{"compound": "zinc-blende GaAs", "space_group": "#216", "system": "complex formed by antisite As on the Ga sublattice and antisite Ga on the As sublattice, charge 0", "method": "r2SCAN", "q_Bader(As) for one atom 1.2 Å from the defect center [e]": -0.02, "q_Bader(Ga) for one atom 1.2 Å from the defect center [e]": 0.08, "Ga Bader charge averaged over 3 atoms located 3.0 Å from the center of the defect [e]": 0.45, "As Bader charge averaged over 3 atoms located 3.2 Å from the center of the defect [e]": -0.46, "Ga Bader charge averaged over 5 atoms located 4.2 Å from the center of the defect [e]": 0.66, "As Bader charge averaged over 3 atoms located 5.0 Å from the center of the defect [e]": -0.67}